Computed values

Calculations on Ge on Si's site near the interface of pseudomorphic Si0.75Ge0.25 on Si(001) (7.5 Å into the Si from interface 1, at a site bonded to 4 Si) with HISS (remark: one site in one model; shallow levels aren't counted) yield a charge state stable throughout the band gap of Si<sub>0.75</sub>Ge<sub>0.25</sub> of 0.00 e.
Calculations on a regular Si-Si bond near the interface of SiO2 on Si0.75Ge0.25(001) strained to Si (1.6 Å into the Si0.75Ge0.25 from interface 1) with TASK (remark: one site in one model; shallow levels aren't counted) yield a charge state stable throughout the band gap of Si<sub>0.75</sub>Ge<sub>0.25</sub> of 0.00 e.